C₂SiTi₃ MAX phase(101̄0) surface by r2SCAN meta-GGA → r²SCAN adsorption energy of F -1.848 eV
MoTa₂ [I4/mmm] by r2SCAN meta-GGA → r²SCAN adsorption energy of F -1.925 eV